Ca2As (space group R-3m) by rev-vdW-DF2 -> formation enthalpy -0.9 eV per atom